Simulation summary

Crystal	Symmetry	System	Functional	Theoretical energy gap [eV]
lutetium niobate	P-4m2	2.5 GPa	r2SCAN meta-GGA	1.74